| formula | system | theory | remark | result |
|---|---|---|---|---|
| C on Si's site near the interface of nitrided SiO2 on the polar faces of 4H-SiC | defect 1.9 Å deep in amorphous SiO2 from interface no. 2, nitridated SiO2 on the C face of (000-1) 4H-SiC, at a site bound to 4 O | HSE | one site in one model | net spin moment (charge state +1) 1 μB; length of the C atom's shortest bond, to O (charge state +1) 1.274 Å; intrinsic atomic orbital (IAO) charge of the C atom (charge state +1) 0.82 e; largest Hirshfeld spin of one atom, on C (charge state +1) 0.57 μB |
| interstitial oxygen close to the interface of Al2O3 with the (0001) face of 4H-SiC | 0.4 Å into the amorphous Al2O3 from interface 2, the C face, (000-1), of 4H-SiC against Al2O3, bonded to 3 Si at charge +2, bonded to 2 Al + 1 C at charge -2 | HSE | one site in one model; the defect moves or rebonds away from this site | net spin moment (charge state -2) 0.00 μB; length of the O atom's shortest bond, to C (charge state -2) 1.458 Å; intrinsic atomic orbital (IAO) charge of the O atom (charge state -2) -0.64 e |
| S-for-N substitution at a threefold N bonded to two Al and one Ga, close to the interface between SiO2 and the polar faces of Al0.25Ga0.75N | in the Al0.25Ga0.75N, 1.0 Å away from interface 2 with SiO2, nitrogen face (000-1) | HSE | one site in one model; the defect moves or rebonds away from this site | net spin moment (charge state +2) 0.00 μB; length of the S atom's shortest bond, to O (charge state +2) 1.676 Å; intrinsic atomic orbital (IAO) charge of the S atom (charge state +2) 0.36 e |
| nitrogen vacancy near the interface of (0001)-oriented GaN with Al2SiO5 | depth 0.8 Å in GaN, interface 2 = N-polar (000-1) GaN meeting Al2SiO5, 3 Ga + 1 Si nearest neighbours | HSE | one site in one model | net spin moment (charge state 0) 1 μB; shortest distance across the vacancy, Ga-Ga (charge state 0) 2.65 Å; largest Hirshfeld spin of one atom, on Ga (charge state 0) 0.25 μB |
| Ga vacancy decorated with 2 H atoms near the Al2O3/GaN(0001) interface | in the GaN, 0.8 Å away from interface 1 with Al2O3, gallium face (0001) | HSE | one site in one model | net spin moment (charge state +3) 2 μB; largest Hirshfeld spin of one atom, on N (charge state +3) 0.85 μB |
| interstitial Si near the interface of SiO2 on Si(001) (model 3) | 2.3 Å into amorphous SiO2 from interface 1, bonded to 2 O + 2 Si at charge +2 and to 3 Si at charge -2 | HSE | one site in one model; the defect moves or rebonds away from this site | net spin moment (charge state 0) 0.00 μB; length of the Si atom's shortest bond, to O (charge state 0) 1.621 Å; intrinsic atomic orbital (IAO) charge of the Si atom (charge state 0) 0.52 e |
| missing O atom with F added, near the boundary of amorphous HfO2 on amorphous InGaZnO4 | a-InGaZnO4 side of interface 2, d = 2.0 Å | HSE | one site in one model | net spin moment (charge state +1) 0.00 μB; length of the F atom's shortest bond, to Ga (charge state +1) 2.037 Å; intrinsic atomic orbital (IAO) charge of the F atom (charge state +1) -0.51 e |
| H atom in an interstitial position near the boundary between orthorhombic Hf0.5Zr0.5O2(100) and amorphous SiO2 | depth of 1.8 Å in amorphous SiO2 from interface 1, 1 O neighbor(s) in charge state +1, 1 Si neighbor(s) in charge state -1 | HSE | one site in one model; its depth differs with its charge | net spin moment (charge state -1) 0.00 μB; length of the H atom's shortest bond, to Si (charge state -1) 1.479 Å; intrinsic atomic orbital (IAO) charge of the H atom (charge state -1) -0.17 e |
| single F atom on a freestanding 1H-MoS2 monolayer with one S vacancy in the top surface | site reached on approach from above | HSE06-D3(BJ) on r²SCAN+rVV10 geometries | - | net spin moment 1 μB; calculated gap between the filled and empty levels at Γ (in a periodic sheet of 80 atoms) 1.41 eV |
| H atom in an interstitial position near the boundary between orthorhombic HfO2(100) and amorphous SiO2 | depth of 1.9 Å in amorphous SiO2 from interface 1, 1 O neighbor(s) in charge state +1, 1 Si neighbor(s) in charge state -1 | HSE | one site in one model; the H stays a proton, with its electrons on the stack's own atoms | net spin moment (charge state 0) 1 μB; length of the H atom's shortest bond, to O (charge state 0) 0.970 Å; intrinsic atomic orbital (IAO) charge of the H atom (charge state 0) 0.41 e; largest Hirshfeld spin of one atom, on Hf (charge state 0) 0.46 μB |
| a Ge dangling bond (backed by two Si and one Ge) with N in place of the Ge near the interface of SiO2 on relaxed Si0.5Ge0.5(001) | 1.4 Å into the Si0.5Ge0.5 from interface 1 | HSE | one site in one model | net spin moment (charge state +1) 1 μB; length of the N atom's shortest bond, to Si (charge state +1) 1.689 Å; intrinsic atomic orbital (IAO) charge of the N atom (charge state +1) -1.00 e; largest Hirshfeld spin of one atom, on Ge (charge state +1) 0.53 μB |
| Ga on Al's site near the interface of amorphous Al2O3 on amorphous InGaZnO4 | 0.4 Å into the amorphous Al2O3 from interface 2, at a site bonded to 4 O | HSE | one site in one model | net spin moment (charge state 0) 0.00 μB; length of the Ga atom's shortest bond, to O (charge state 0) 1.795 Å; intrinsic atomic orbital (IAO) charge of the Ga atom (charge state 0) 1.13 e |
| interstitial H near the interface of Hf0.5Zr0.5O2/SiO2 on Si(001) | 1.3 Å into the amorphous SiO2 from interface 1, the upper (001) face of Si against SiO2, bonded to 1 Si at charge +1, bonded to 1 Si at charge -1 | HSE | one site in one model; its depth differs with its charge | net spin moment (charge state -1) 0.00 μB; length of the H atom's shortest bond, to Si (charge state -1) 1.446 Å; intrinsic atomic orbital (IAO) charge of the H atom (charge state -1) -0.16 e |
| missing O atom with H added, near the boundary of amorphous ZrO2 on amorphous SiO2 | a-ZrO2 side of interface 1, d = 0.3 Å | HSE | one site in one model; the passivant doesn't stay bonded at the defect | net spin moment (charge state +3) 0.00 μB; length of the H atom's shortest bond, to O (charge state +3) 0.974 Å; intrinsic atomic orbital (IAO) charge of the H atom (charge state +3) 0.39 e |
| one Si atom on free-standing graphene with a four-atom hole (one C and its three neighbours) | at the saddle point for passage through the sheet | rev-vdW-DF2 on r²SCAN+rVV10 geometries | bonds of the sheet break open; the spin state depends on the k-mesh | net spin moment 1 μB |
| interface-adjacent H interstitial in the Al2O3/In0.5Ga0.5As(110) heterostructure | 0.1 Å into the amorphous Al2O3 from interface 2, the lower (110) face of In0.5Ga0.5As against Al2O3, bonded to 1 As at charge +1, bonded to 1 As at charge -1 | HSE | one site in one model | net spin moment (charge state -1) 0.00 μB; length of the H atom's shortest bond, to As (charge state -1) 1.503 Å; intrinsic atomic orbital (IAO) charge of the H atom (charge state -1) 0.00 e |